Computed values

Q: What does r²SCAN give for HfMnSb₂ (#164)?
A: The logarithmic volume derivative of the magnetic moment is 0.42 and the bulk modulus (K) is 67.8 GPa.